Computed values

hybrid DFT (HSE06) run on B_Si + H near the SiO2/Si(001) interface (model 2), 2.8 Å deep in Si, measured from interface 1 (remark: one site in one model; shallow levels aren't counted) finished: preferred charge state for a Fermi level at the Si valence-band edge = 0.00 e, stable charge state at the Si CBM = -1 e